Simulation summary

| Formula | System | Functional | Result |
|---|---|---|---|
| Al₂O₃ | primary Al recoil, structure: corundum, PKA coordination: 6 O, cell: 190 atoms, temperature: 0 K, recoil angle to [0001̄]: ~3°, angle from head-on to a bonded neighbor: 61°, impact parameter: 0.2 Å (Al atom 3.8 Å ahead), recoil energy: 15.7 eV, one trajectory | r2SCAN molecular dynamics | recoil atom kinetic energy after 3.19 fs 14.80 eV; recoil atom kinetic energy after 5.31 fs 13.65 eV; recoil atom kinetic energy after 7.48 fs 12.53 eV; recoil atom kinetic energy after 10.9 fs 11.33 eV; recoil atom kinetic energy after 15.78 fs 10.04 eV; recoil atom kinetic energy after 23.73 fs 4.73 eV |
| Si₂N₂O | primary Si recoil, sinoite structure (c < b < a), 3 N and 1 O neighbours, 200-atom cell, 0 K, knock-on about 3° from [100], 59° from a bonded-neighbour direction, line of flight 1.5 Å from the N atom 0.9 Å ahead, one 51.4 eV recoil event | r2SCAN molecular dynamics | recoil atom kinetic energy after 3.6 fs 47.25 eV; recoil atom kinetic energy after 4.82 fs 45.69 eV; recoil atom kinetic energy after 7.33 fs 43.18 eV; recoil atom kinetic energy after 11.23 fs 39.00 eV; recoil atom kinetic energy after 16.76 fs 34.32 eV; recoil atom kinetic energy after 24.16 fs 27.20 eV |